Computed values

monoclinic CdMnSe₂ (Cm), (001) biaxial strain, ε = -1.6% by LDA → maximum spin magnetic moment on a single atom 4.026 μB
hexagonal vanadium diboride, (0001) biaxial strain, ε = -2.4% by PET-OMat-S (machine-learned potential) → strain energy per atom 20.85 meV per atom, mean in-plane stress σ∥ (positive = tensile) -17.77 GPa
boron carbide (B₁₃C₂) by BLYP → enthalpy of formation -0.15 eV per atom
CrMn2Fe (Fm-3m) by PBEsol+SOC (remark: doubtful) → magnetization M 1.04 Bohr magnetons per atom
orthorhombic pentafluorophenylsilver (Cmcm), shear strain of +3.38% between the [001] and [100] directions by HSE06+D3 → mean NN distance 1.415 Å, min. F–1NN distance 1.330 Å, maximum first-shell bond length around fluorine 1.345 Å
tetragonal IrRu₈ (I4/mmm) by r2SCAN → density 13.56 g/cm³, mean NN distance 2.668 Å, a 8.041 Å, length of lattice vector c 3.792 Å, avg. NN distance at the Ru site (12 neighbors) 2.680 Å
hexagonal ZrPdSi (P6₃mc) by WC (remark: doubtful: it includes the strain energy of another functional's geometry) → enthalpy of formation -0.92 eV per atom
Ti8LiPdZn2 (I4/mmm) by PBEsol (remark: without LO-TO splitting) → highest phonon wavenumber at q = 0 (without LO–TO splitting) 450 cm^-1
rhombohedral BaCaSn₂O₆ (R32) by r2SCAN → CBM effective mass 0.33 m_0
orthorhombic Cd₂LaRh (Cmcm), +1% uniaxial strain parallel to [010] by TM → calculated band-gap energy 0.00 eV
orthorhombic SrCuO₂ (Cmcm) by r2SCAN+rVV10 → mean density of states in a window of roughly ±0.2 eV centred on EF 0.367 states/eV per atom, spin polarization near EF -64.57 %, maximum spin magnetic moment on a single atom 0.564 μB
tetragonal Co₄Ga (I4/m), ferromagnetic by HSE06 → magnetization M 1.32 Bohr magnetons per atom